DFT results

When the (1-10) face of C$_{11}$H$_{10}$Cl$_{2}$CuIN$_{2}$S$_{2}$ [P-1, no. 2] (terminated by H over HI) is calculated with r²SCAN+rVV10, the outward displacement of the outermost H atoms relative to the slab centre is 0.01 angstrom.
We ran DFT-HSE06 on Ag hopping between interstitial positions in corundum alumina (q = +2, unpaired electrons: 1) and found that its E$_{mig}$ for 3D diffusion is 1.99 eV.
When Ca$_{3}$SnBr$_{8}$ [R-3m, no. 166] is calculated with r²SCAN+rVV10, the exfoliation energy (E$_{exf}$) is 10.3 meV Å⁻², the energy cost per atom of exfoliating a layer is 54 meV atom⁻¹ and the monolayer E$_{vac}$ − E$_{VBM}$ is 6.57 eV.
We ran DFT-r2SCAN on the (0001) face of Sc$_{4}$Rh$_{2}$Pd [R-3m, no. 166] (terminated by Sc over Rh) and found that its E$_{vac}$ − E$_{F}$ is 2.77 eV.
We ran DFT-HSE06 on N substituting for O in burpalite (Na$_{2}$CaZrSi$_{2}$O$_{7}$F$_{2}$) (4e site (0.13, 0.65, 0.84)) and found that its donor level (1+/0) above E$_{v}$ is 1.21 eV, its donor level (1+/0) below E$_{c}$ is 5.53 eV, its acceptor level (0/1-) above E$_{v}$ is 2.41 eV and its acceptor level (0/1-) below E$_{c}$ is 4.32 eV.
When a random alloy of YV0.5Al0.5O3 [Pnma] is calculated with r²SCAN+U, the volume per atom is 10.8 Å3/atom.
We ran DFT-HSE06 on N on Al's site in GaAl2N3 [Cc] (site 4a at 0.5 0.08 0.5) (remark: further charges may be stable) and found that its double acceptor level (1-/2-) above E$_{v}$ is 4.09 eV and its double acceptor level (1-/2-) below E$_{c}$ is 0.47 eV.
When a missing Si atom in orthorhombic barium orthosilicate [Pnma, no. 62] is calculated with r²SCAN with HSE06 band edges (remark: further charges may be stable), the number of unpaired electrons per defect of charge -4 is 0.00.